First-principles data

Crystal, Symmetry, System, Method, Mean transverse strain [%]
tetragonal lead titanate, "P4mm, No. 99", under uniaxial strain of -1.5% in the [001] direction, PBE, 0.284
IrFe2OsTa4, "R-3m, No. 166", under uniaxial strain of -2.4% in the [0001] direction, PBEsol, 0.863
GaInCu2O4, "P-3m1, No. 164", under uniaxial strain of +2% in the [0001] direction, PBEsol, -0.756
Ti2NbTa2C5, R3m, -1% uniaxial strain along [0001], PBEsol, 0.241
Al4TeSe2S, "P3m1, No. 156", under uniaxial strain of -0.8% in the [1-100] direction, PBE+D3(BJ), 0.175
scheelite strontium tungstate, "I4_1/a, No. 88", under uniaxial strain of +1.2% in the [001] direction, PBEsol, -0.275
Ba2HfTiSe6, P-3m1, +2% uniaxial strain along [0001], PBEsol, -0.275
RuTiO3, "R3c, No. 161", under uniaxial strain of +1% in the [0001] direction, r2SCAN, -0.499
alpha-gallium oxide, "R-3c, No. 167", under uniaxial strain of -1% in the [0001] direction, PBEsol, 0.243
MnBaSb2, "I4/mmm, No. 139", under uniaxial strain of -1.5% in the [110] direction, PBE, 0.392
scheelite-type strontium molybdate, -, under uniaxial strain of +1% in the [001] direction, PBE, -0.247
CuNiCo, "I4mm, No. 107", under uniaxial strain of -0.5% in the [110] direction, PBEsol, 0.191
K2BaS2, "P-3m1, No. 164", under uniaxial strain of -0.5% in the [11-20] direction, PBEsol, 0.173
MoTiSe4, "P-6m2, No. 187", under uniaxial strain of -1% in the [0001] direction, PBE+D3(BJ), 0.080
defect chalcopyrite HgGa2S4, I-4, -1% uniaxial strain along [001], PBEsol, 0.404
TaN, P-62m, +0.8% uniaxial strain along [0001], PBEsol, -0.176